- intermetallic V₄MoIr₅ (110) [P4/mmm, #123], 7.7 Å thick: r2SCAN+SOC (remark: doubtful: it includes the strain energy of another functional's geometry) surface energy 3.28 J/m2
- platinum aluminum silicide PtAl₄Si [R-3m, #166], (10-10) surface plane, 7.3 Å thick: HSE06 (remark: doubtful: it includes the strain energy of another functional's geometry) surface energy 1.27 J/m2
- copper cadmium gallium sulfide CuCd₂GaS₄ [Cm, #8], (010) surface plane, 7.8 Å thick: r2SCAN surface energy 0.35 J/m2
- potassium zirconium fluoride KZrF₅ [Immm, #71], (001) surface plane, 9.1 Å thick: PET-MAD-S 1.6 (machine-learned potential) surface energy 0.20 J/m2
- intermetallic La₅PtZn₄ (110) [P4/mmm, #123], 10.4 Å thick: HSE06 (remark: doubtful: it includes the strain energy of another functional's geometry) surface energy 0.80 J/m2
- Cs₂CuAuCl₂Br₄ (100) [I4/mmm, #139], 14.9 Å thick: r2SCAN surface energy 0.15 J/m2
- intermetallic YZrCo₂ (110) [P4/mmm, #123], 9.0 Å thick: PBEsol surface energy 1.50 J/m2
- vacancy-ordered double perovskite cesium hexabromotellurate(IV), (111) surface plane, 12.6 Å thick: HSE06 surface energy 0.05 J/m2
- Ca3PdAl3Ge2 [P-62m], (10-10) surface, 18.0 Å film: r2SCAN+SOC (remark: doubtful: it includes the strain energy of another functional's geometry) surface energy 1.10 J/m2
- TaRuAu [I4mm], (110) surface, 4.7 Å film: PET-OMAD-S (machine-learned potential) surface energy 1.80 J/m2
- Si₇C (100) [I-42m, #121], 5.2 Å thick: r2SCAN surface energy 1.67 J/m2
- sodium silver carbide NaAgC₂ [P4/mmm, #123], (110) surface plane, 10.5 Å thick: PBEsol surface energy 0.18 J/m2